Simulation summary

1. methylated a-SiO2 representing SiOCH, with surface densities of 2.8 nm⁻² for Si-CH3 and 1.4 nm⁻² for OH, reaction O-H* + Ru(tmm)(CO)3 → O-Ru(CO)3(tmm·H)* (Ru(tmm)(CO)3 = tricarbonyl(trimethylenemethane)ruthenium) at a full inhibitor layer of 1,3-dimethylimidazol-2-ylidene (bound by IMe + H* → C5H9N2*; 0.7 per nm²), 1.45 nm² supercell, gas pressure 10 Pa: transition-state theory on HSE06-D3(BJ)//r²SCAN+rVV10 (remark: not checked against measurements; from a constrained structure, not a true saddle; one patch of a glass that a learned potential made; the product can fall back, so it assumes a further step that takes 1 s; the slab may have a lower form; the true top may be higher; with estimated vibrations) log10 of net reaction events per site per second at 150 °C, disregarding competing reactions -10.3, log10 of net reaction events per site per second at 250 °C, disregarding competing reactions -11.0, log10 of net reaction events per site per second at 350 °C, disregarding competing reactions -11.4